DFT results

| Compound | Symmetry | System | Functional | Remark | Result |
|---|---|---|---|---|---|
| PbGeCS | P3m1 | -0.5% biaxial strain parallel to (0001) | PBE+D3 | - | E<sub>strained</sub> − E<sub>unstrained</sub> 0.733 meV/atom; average in-plane stress (tensile positive) -1.159 GPa |
| AlGa<sub>3</sub>In<sub>2</sub>As<sub>6</sub> | P1 | -1.2% biaxial strain parallel to (001) | PET-OMAD-S (machine-learned potential) | - | E<sub>strained</sub> − E<sub>unstrained</sub> 3.088 meV/atom; average in-plane stress (tensile positive) -1.686 GPa |
| SnSi<sub>2</sub> | C2/m | under uniaxial strain of +2% in the [001] direction, other dimensions fixed | MACE-MPA-0 (machine-learned potential) | - | E<sub>strained</sub> − E<sub>unstrained</sub> 3.222 meV/atom; σ<sub>uniaxial</sub> (tensile > 0) 2.044 GPa |
| Pb<sub>2</sub>GeS<sub>3</sub> | P-3m1 | -2.4% biaxial strain parallel to (0001) | DFT (PBEsol) | - | E<sub>strained</sub> − E<sub>unstrained</sub> 7.793 meV/atom; average in-plane stress (tensile positive) -2.245 GPa |
| hexagonal AlPdY | P-62m | -1% biaxial strain parallel to (11-20) | PET-OMAD-S (machine-learned potential) | - | E<sub>strained</sub> − E<sub>unstrained</sub> 1.584 meV/atom; average in-plane stress (tensile positive) -1.229 GPa |
| dicesium trisulfide | Cmc2<sub>1</sub> | shear strain of +5.4% between the [010] and [001] directions | DFT (PBEsol) | - | E<sub>strained</sub> − E<sub>unstrained</sub> 1.991 meV/atom; shear stress component 0.359 GPa |
| Sn3Ge4Si3 | Cm | -1.6% biaxial strain in the (100) plane | DFT (PBE) | - | E<sub>strained</sub> − E<sub>unstrained</sub> 5.622 meV/atom; average in-plane stress (tensile positive) -2.113 GPa |
| norsethite MgBaC<sub>2</sub>O<sub>6</sub> | R-3m | +0.75% biaxial strain parallel to (10-10) | PET-OMAD-S (machine-learned potential) | - | E<sub>strained</sub> − E<sub>unstrained</sub> 0.594 meV/atom; average in-plane stress (tensile positive) 1.033 GPa |
| Ga<sub>2</sub>SeS | - | 2D slab, ε<sub>biax</sub> = +1.5% in plane | DFT (PBEsol) | - | E<sub>strained</sub> − E<sub>unstrained</sub> 3.546 meV/atom; average in-plane stress (tensile positive) 1.415 N/m |
| Zn<sub>2</sub>SSe | P3m1 | +2% biaxial strain parallel to (0001) | Stillinger-Weber (force field) | - | E<sub>strained</sub> − E<sub>unstrained</sub> 6.974 meV/atom; average in-plane stress (tensile positive) 2.577 GPa |
| YSc2N3 | P-3m1 | -1.6% biaxial strain in the (0001) plane | MACE-MPA-0+D3(BJ) (machine-learned potential) | - | E<sub>strained</sub> − E<sub>unstrained</sub> 8.620 meV/atom; average in-plane stress (tensile positive) -7.176 GPa |
| vacancy-ordered double perovskite potassium hexachlorostannate(IV) | Fm-3m | [111] axis strained uniaxially by -1% | PET-OMat-S (machine-learned potential) | - | E<sub>strained</sub> − E<sub>unstrained</sub> 0.177 meV/atom; σ<sub>uniaxial</sub> (tensile > 0) -0.188 GPa |
| orthorhombic tridymite (silicon dioxide) | C222<sub>1</sub> | [010] axis strained uniaxially by +1.5% | Tersoff (force field) | - | E<sub>strained</sub> − E<sub>unstrained</sub> 1.018 meV/atom; σ<sub>uniaxial</sub> (tensile > 0) 1.417 GPa |
| Sc2Ge2Te5 | P-3m1 | -4.5% uniaxial strain along [1-100] | rev-vdW-DF2 | - | E<sub>strained</sub> − E<sub>unstrained</sub> 12.65 meV/atom; σ<sub>uniaxial</sub> (tensile > 0) -3.089 GPa |
| In<sub>7</sub>P<sub>5</sub>As<sub>2</sub> | R3m | +0.5% biaxial strain parallel to (0001) | GFN1-xTB (tight binding) | - | E<sub>strained</sub> − E<sub>unstrained</sub> 0.447 meV/atom; average in-plane stress (tensile positive) 0.532 GPa |
| NbTiSr<sub>2</sub>O<sub>6</sub> | P4/mmm | +1.6% biaxial strain parallel to (100) | PET-MAD-S 1.6 (machine-learned potential) | - | E<sub>strained</sub> − E<sub>unstrained</sub> 6.761 meV/atom; average in-plane stress (tensile positive) 5.197 GPa |
| gadolinium vanadate | I4<sub>1</sub>/amd | -1% biaxial strain parallel to (001) | SevenNet-0 (machine-learned potential) | - | E<sub>strained</sub> − E<sub>unstrained</sub> 1.867 meV/atom; average in-plane stress (tensile positive) -2.154 GPa |
| zinc-blende indium(III) phosphide | F-43m | +1.5% biaxial strain parallel to (001) | CHGNet 0.3.0 (machine-learned potential) | - | E<sub>strained</sub> − E<sub>unstrained</sub> 1.163 meV/atom; average in-plane stress (tensile positive) 0.486 GPa |
| Co<sub>3</sub>Fe | P4/mmm | +2% biaxial strain parallel to (100) | DFT (PBE) | doubtful | E<sub>strained</sub> − E<sub>unstrained</sub> 9.471 meV/atom |
| W₂SSeTe₂ | P3m1 | (0001)-plane biaxial strain: +3% | rev-vdW-DF2 | - | E<sub>strained</sub> − E<sub>unstrained</sub> 22.89 meV/atom; average in-plane stress (tensile positive) 5.314 GPa |
| TaNb<sub>3</sub>As<sub>2</sub>Bi<sub>2</sub> | Pmm2 | [001] axis strained uniaxially by +1.5% | WC | - | E<sub>strained</sub> − E<sub>unstrained</sub> 1.788 meV/atom; σ<sub>uniaxial</sub> (tensile > 0) 1.816 GPa |
| CdIn4As4S | R3m | +0.5% biaxial strain in the (10-10) plane | SevenNet-0 (machine-learned potential) | - | E<sub>strained</sub> − E<sub>unstrained</sub> 0.285 meV/atom; average in-plane stress (tensile positive) 0.311 GPa |
| SnGeSe<sub>2</sub> | - | 2D slab, ε<sub>biax</sub> = +4.8% in plane | MACE-MPA-0 (machine-learned potential) | - | E<sub>strained</sub> − E<sub>unstrained</sub> 29.73 meV/atom; average in-plane stress (tensile positive) 1.849 N/m |
| InAuMn<sub>2</sub> | P4/mmm | (110) biaxial strain, ε<sub>∥</sub> = +2%, ε<sub>⊥</sub> = 0 | MACE-MPA-0 (machine-learned potential) | - | E<sub>strained</sub> − E<sub>unstrained</sub> 7.949 meV/atom; average in-plane stress (tensile positive) 3.462 GPa |